CuCl (110) surface, ligand transfer Cl* + Ga(CH3)3 → CH3* + GaCl(CH3)2, which hands CH3 to a top Cu atom (originally bonded to 3 Cl), lateral cell area of 1.60 nm²
functional: r2SCAN+rVV10
remark: other bonds change too; the product has a lower form; the whole slab distorted, so it may not be the real surface
C-Cu distance of the newly formed bond in the product: 2.03 Å

amorphous Ta₂O₅ with a surface OH density of 4.7 nm⁻², Ta atom (in C12H29N3Ta; bonded to 3 N, and to 2 O of the surface) of the adsorbed product of the step O-H* + Ta(NtBu)(NEt2)3 → O-Ta(NtBu)(NEt2)2* + HNEt2, adsorbed at an areal density of 0.79/nm²
functional: PBEsol ΔSCF on r2SCAN+rVV10 geometries
remark: not checked against measurements; one small patch, and a learned potential made the glass; the surface is metastable, as it has a lower form; the product may have lower forms; less sure for a transition metal in a compound
core-level Ta 4f7/2 binding-energy shift (relative to Ta bonded to 4 N in gaseous Ta(NtBu)(NEt2)3): -0.54 eV

Ga₂O₃ in the amorphous state, O atom (of a hydroxyl; neighbours Ga at 1.86 Å (which has 4 O), Ga at 1.95 Å (5 O); H at 1.009 Å; 1.01 Å from the defect) at interstitial H (charge +1; as a hydroxyl; nearest metals Ga at 2.4 Å, Ga at 2.4 Å, Ga at 2.6 Å, Ga at 2.7 Å and Ga at 3.4 Å), smeared by 1 eV, energy axis anchored to the peak position measured for ZnO
functional: LAK with a full core hole on r2SCAN geometries
remark: such values missed their lab check; a learned potential made the glass
onset energy of the oxygen K-edge NEXAFS spectrum at the 0.25 Mb level: 533.93 eV
centre of gravity of the oxygen K-edge X-ray absorption spectrum over 528–548 eV: 539.59 eV
energy of the 1st of 4 peaks in the oxygen K-edge X-ray absorption spectrum: 537.6 eV
O K-edge absorption peak energy (2nd of 4 peaks): 539.1 eV
photon energy at the 3rd of 4 O K-edge absorption maxima: 542.2 eV
O K-edge XAS peak position (4th of 4 peaks): 545.4 eV

sapphire (alumina), Ta replacing Al (TaAl), neutral charge state, spin moment 2 μ_B, orientationally averaged
functional: r2SCAN + T-matrix and Boltzmann transport
remark: this method missed its lab check; leaves out scattering by the defect's spin or reorientation; may not be converged in the phonon mesh
number density of defects degrading the 300 K lattice thermal conductivity by 10%: 1e+19 per cm³
number density of defects degrading the 300 K lattice thermal conductivity by 50%: 1.9e+20 per cm³

Si₃N₄ film on the Si(001) substrate, N atom (bonded to 2 Si at 1.66 to 1.67 Å with an angle of 128°; 2.5 Å from the defect's centre; 0.3 Å into the amorphous Si3N4 from the interface) at interstitial H (charge -1; 0.8 Å into the Si from the interface) in a stack
functional: HSE06 ΔSCF
remark: atoms' shifts narrowly missed their lab check; one small model of the interface
XPS binding-energy shift of N 1s from the same atom's defect-free value: -2.21 eV

the reaction Al(C2H5)I2* → Al(C2H5)I* + I* on Al-terminated D023-ZrAl3(110)
functional: harmonic transition-state theory on r2SCAN+rVV10//rev-vdW-DF2
remark: the same calculation in rev-vdW-DF2 missed its lab check on barriers
log10(k_f/s⁻¹) at 200 °C: 11.6
log10(k_f/s⁻¹) at 300 °C: 11.7
log10(k_f/s⁻¹) at 400 °C: 11.9
log10 of the site-normalized backward rate constant in s⁻¹ at unit coverages, 300 °C: 9.1
log10 of the probability of reaction per surface impingement from the gas at 300 °C: 0.0

SiH3SiHSiH3 adsorbed on Ni-terminated δ-Ni2Si(100) (axes b < a < c) precovered with 5.7 CO per nm², 1.05 nm² cell
functional: rev-vdW-DF2
remark: the layer rearranges into a higher form than its reference, and a lower one may exist; an adsorbate has partly split
nearest surface Ni distance from adsorbate Si: 2.22 Å
nearest surface Ni distance from adsorbate H: 1.68 Å
nearest-neighbor distance from adsorbate Si to surface Si: 2.91 Å
r_max(Si–H), adsorbate-internal bonds: 1.59 Å
maximum Si-Si bond length within the adsorbate: 2.73 Å

a single Ag adatom on Rh(111)
functional: transition-state theory on PBEsol
remark: the same calculation in r2SCAN+rVV10 missed its lab check on barriers; only a scale, as the barrier is under 3 kT
Γ_hop per path in the easiest direction at 100 °C: 7.4e+10 s⁻¹
Γ_hop per path in the easiest direction at 250 °C: 1.7e+11 s⁻¹
Γ_hop per path in the easiest direction at 400 °C: 2.6e+11 s⁻¹

interstitial O at the interfaces of SiO₂ on both polar surfaces of GaN, interface 1: Ga-face GaN(0001)/SiO₂, 0.1 Å into GaN, coordination: 2 Si (q = 0), 2 Ga (q = -2)
functional: TASK
remark: one site in one model; shallow levels aren't counted; the defect moves or rebonds away from this site
energetically favoured charge state with E_F at the top of the GaN valence band: 0.00 e
lowest-energy charge state with the Fermi level at the GaN CBM: -2 e

(2×2)-O/Ru(0001), 0.25 ML in hcp hollow sites, band of the rock of CH3 bonded to Pt (6 modes per cell) at the reacting site after the step Pt(MeCp)Me3 → C9H15Pt* + H* (Pt(MeCp)Me3 dissociates at a C-H bond of the ring's methyl), lateral cell size 1.0 nm²
functional: r2SCAN+rVV10
remark: such values missed their lab check in r2SCAN+rVV10; the product may have lower forms
intensity-weighted harmonic frequency ΣI_iω_i/ΣI_i: 873 1/cm
harmonic band position after H → D exchange: 657 1/cm

hexagonal tungsten diselenide [P6₃/mmc, hexagonal], 2H structure, tensile strain applied along [101̄0], other strain components free to relax
functional: r2SCAN+rVV10
volumetric strain at a tensile strain of 1%: 0.6 %
volumetric strain at a tensile strain of 2.5%: 1.6 %
volumetric strain at a tensile strain of 5%: 3.1 %
volumetric strain at a tensile strain of 7.5%: 4.5 %
volumetric strain at a tensile strain of 10%: 6.0 %
volumetric strain at a tensile strain of 12.5%: 7.4 %

clean Mo(110), C atom (bonded to 3 H and Al) of intact adsorbed AlHMe2, adsorbed at an areal density of 0.89/nm²
functional: PBEsol ΔSCF on r2SCAN+rVV10 geometries
remark: not checked against measurements; partly dissociated, with a bond stretched by over 18%; at best metastable, as a reacted form is lower
core-level C 1s binding-energy shift (relative to C bonded to 3 H and Al in gaseous AlHMe2, after adding the adsorbate-free surface's work function): -1.44 eV

transition state for conversion of BCl₃ and PH₃ into BCl₂PH₂ and HCl by homogeneous vapor-phase protonolysis, singlet PES
functional: ωB97X-D3(BJ)
length of the B-Cl bond being cleaved: 2.24 Å
Mayer bond order for the B-Cl bond being cleaved: 0.59
length of the H-P bond being cleaved: 1.70 Å
Mayer bond order for the H-P bond being cleaved: 0.47
B-P distance (forming bond): 1.96 Å
Mayer bond order of the forming B-P bond: 0.95

amorphous indium gallium zinc oxide with an atomic ratio of In:Ga:Zn = 1:2:1, O atom (bonded to 1 In and 2 Ga at 1.84 to 2.18 Å), undefected host, quenched structure no. 7
functional: HSE06 on r2SCAN geometries
remark: such values missed their lab check; a learned potential made the glass
C_Q (e²qQ/h) of ¹⁷O: 5.01 MHz

protolytic ligand substitution of ReF₆(g) with CH₃CH(CH₃)OH(g) that produces Re(CH₃CH(CH₃)O)F₅(g) and releases HF(g)
functional: PBE0-D3(BJ)//ωB97X-D3(BJ)
remark: the same calculation in ωB97M-V missed its lab check on activation energies; strong spin-orbit coupling is left out
Δ‡H at 298 K (doublet PES, referenced to separated reactants): 28.0 kJ/mol

MoCl adsorbate on Si-terminated Mo₃Si(110) bearing 5.9 O atoms nm⁻², simulation cell of 1.35 nm² in the surface plane
functional: RPBE//rev-vdW-DF2
remark: the same calculation in rev-vdW-DF2 missed its lab check on clean surfaces
reaction energy of formation from solid molybdenum, gaseous HCl and gaseous H₂: -0.77 eV
adsorption energy relative to that on the clean surface (positive = destabilized): -0.12 eV